Calculated properties

SrPdP (space group P6₃/mmc); HSE03; calculated VBM–CBM gap: 0.00 eV
SrAl₂TiO₆ (space group C2/c); MACE-MPA-0 (machine-learned potential); volume per atom: 13.6 Å³/atom